Simulation summary

Q: What does DD-PBE0 give for F_O in amorphous Ga-Zn oxide (Ga:Zn = 1:5) (mean over sites, Fermi level at the conduction band minimum, against ½F2 and ½O2) (remark: a learned potential made the glass; not checked against measurements; some of its traps are shallow in r2SCAN, and may ionise in a larger cell)?
A: The energy of formation for charge state -1 is -0.19 eV.

Task: estimate the HISS result for a substitutional chlorine impurity (Cl_O) in amorphous In-Ga-Zn-O of composition In:Ga:Zn = 2:1:2 (site: O, original coordination: 2 Zn (2.03, 2.08 Å) + 2 In (2.11, 2.25 Å), Fermi level: CBM, reference states: ½Cl2 and ½O2) (remark: a learned potential made the glass; not checked against measurements; one site in one model; includes a lasting rearrangement of the glass).
Answer: energy of formation for charge state +1 0.62 eV and energy of formation for charge state -1 2.03 eV

Q: What does optB88-vdW//rev-vdW-DF2 give for a cyclo[CH(SiCl2)CHCHCHCH] adsorbate on CsCl-type RuSi(110), Ru/Si-terminated (remark: the same calculation in rev-vdW-DF2 missed its lab check)?
A: The formation energy w.r.t. HCl(g) + SiH4(g) + CH4(g) + H2(g) is 2.09 eV.

Task: estimate the RPBE//rev-vdW-DF2 result for Ti(HN(CH3)2)Cp(NH) adsorbed on N/Ti-terminated TiN(100) (remark: the same calculation in rev-vdW-DF2 missed its lab check).
Answer: formation energy w.r.t. Ti(s) + CH4(g) + NH3(g) + H2(g) 7.70 eV